First-principles data

crystal, symmetry, case, functional, remark, result
MoW₃Se₄Te₄, "Cm, No. 8", "+1.6% biaxial strain parallel to (100), zero out-of-plane strain", PBE+D3(BJ), -, ⟨dNN⟩ 2.606 angstrom; shortest bond length from Mo to its first coordination sphere 2.552 angstrom; largest Mo–ligand distance in the first coordination shell 2.713 angstrom
ordered InP₀.₅As₀.₅, "P4̄m2, No. 115", -, GGA-PBE, doubtful, single-crystal elastic constant C44 34.36 GPa; Poisson's ratio (Voigt–Reuss–Hill average) 0.297; empirical-model Hv 3.787 GPa; longitudinal acoustic velocity (polycrystalline average) 4.200 km s⁻¹; shear sound speed (polycrystalline) 2.256 km s⁻¹; θD from the mean sound velocity 246.2 K